Simulation summary

monoclinic ordered In0.5Ga0.5AlO3 (Cm) by mBJ → electron effective mass 0.39 m_0
zincospiroffite (Zn2Te3O8) by LAK → electron effective mass 1.74 m_0
tetragonal Ca2 Ni1 O6 W1 (I4/m) by DFT-PBE (remark: doubtful) → electron effective mass 0.68 m_0
trigonal ordered GaSe0.75S0.25 (P3m1), -3% biaxial strain in the (0001) plane by r2SCAN+rVV10 → electron effective mass 0.51 m_0
zinc-blende boron monophosphide by DFT-PBE → electron effective mass 0.31 m_0 [observed: electron mass 0.67 m_e (zincblende, 300 K)]
zinc-blende CdTe (F-43m), at 1 GPa by DFT-PBE → electron effective mass 0.06 m_0 [observed: CdTe (zincblende, F-43m) at ambient pressure: electron mass 0.096 m_e (298 K)]
In2GaP3 (Imm2), -0.8% uniaxial strain along [010] by DFT-PBEsol → electron effective mass 0.07 m_0
Ca2SnGeF8 (P4mm), on the lattice of Sr2SnGeF8 by rVV10 → electron effective mass 0.79 m_0
trigonal Cd1 H2 O2 (P-3m1), +1.5% uniaxial strain along [11-20] by DFT (LDA) → electron effective mass 0.30 m_0
Ga5AlN6 (Cm) by PBE+D3 → electron effective mass 0.18 m_0
trigonal C2 Si1 Ti1 (P3m1) by optB88-vdW (remark: doubtful) → electron effective mass 0.97 m_0
triclinic S4 Se2 Zr3 (P-1) by optB88-vdW (remark: doubtful) → electron effective mass 0.58 m_0
trigonal aluminium oxide (Al2O3) (P3121) by vdW-DF-C09 → electron effective mass 0.38 m_0
trigonal ordered Cd0.75Zn0.25S (P3m1), +2.4% biaxial strain in the (0001) plane by DFT-PBE → electron effective mass 0.13 m_0
tetragonal ordered Hf0.25Zr0.25Ti0.5O2 (P422), -3% uniaxial strain along [110] by DFT-r2SCAN → electron effective mass 3.45 m_0
monoclinic Ge1 Si11 (C2) by GFN1-xTB (tight binding) → electron effective mass 0.37 m_0
trigonal ordered Ga0.125Al0.875N (P3m1), -0.75% biaxial strain in the (0001) plane by DFT-PBE → electron effective mass 0.31 m_0
thenardite (anhydrous sodium sulfate) by DFT-PBE → electron effective mass 0.53 m_0
zinc-blende AlP (F-43m), +1.6% biaxial strain in the (001) plane by DFT-PBE → electron effective mass 0.35 m_0
monoclinic ordered In0.4Al0.6As (C2), -0.5% biaxial strain in the (001) plane by DFT-PBEsol → electron effective mass 0.07 m_0
monoclinic ordered Na0.5Li0.5Ta0.5Nb0.5O3 (C2), +1% biaxial strain in the (100) plane by DFT-PBE (remark: doubtful) → electron effective mass 3.17 m_0
monoclinic palladium dibromide (PdBr2) (C2/c), +3.6% shear strain between [001] and [010] by PBE+D3(BJ) → electron effective mass 0.59 m_0
cubic F1 H3 Na4 (Pm-3m), +1% uniaxial strain along [110], other dimensions held by rev-vdW-DF2 → electron effective mass 0.43 m_0
tetragonal Al2 Mg1 O6 Zr1 (P4/mmm) by DFT-PBEsol (remark: doubtful) → electron effective mass 0.66 m_0
YLaCl6 (P-6), +3% biaxial strain in the (0001) plane, other dimensions held by DFT-PBEsol (remark: doubtful) → electron effective mass 4.38 m_0
orthorhombic As2 In3 P1 (Pmm2) by DFT-r2SCAN → electron effective mass 0.03 m_0
GeSb2Te4, sheet by DFT-r2SCAN → electron effective mass 0.11 m_0
Mo1 S1 Se1, atomically thin sheet by DFT-PBE → electron effective mass 0.54 m_0
orthorhombic barium titanium oxide (BaTiO3) (C2221), +1.5% uniaxial strain along [001], other dimensions held by WC → electron effective mass 0.87 m_0 [observed: unstrained BaTiO3 (phase not stated): electron mass 10 m_e (smallest effective mass, slightly oxygen-deficient)]
Sn2SiGeO8 (Pmmm), +0.5% uniaxial strain along [100] by DFT-PBEsol → electron effective mass 0.22 m_0
cubic zirconium oxide (Fm-3m) by DFT (LDA) → electron effective mass 0.75 m_0
monoclinic Al1 In2 O6 Sc1 (Cm), -2% uniaxial strain along [100] by DFT-PBE → electron effective mass 0.30 m_0